DFT results

HSE06 ΔSCF gives a C atom (bonded to 1 C at 1.69 Å and 3 Si at 1.91 to 1.96 Å; bonded to the added C; 6.4 Å into the 4H-SiC from the interface at the Si face (0001) of 4H-SiC) at C on Si's site (charge 0; 5.8 Å into the 4H-SiC from the interface at the Si face (0001) of 4H-SiC) in a stack of SiO2 on the polar faces of 4H-SiC (remark: atoms' shifts narrowly missed their lab check; one small model of the interface) a core-level C 1s binding-energy shift (relative to the same atom without the defect) of 0.65 eV.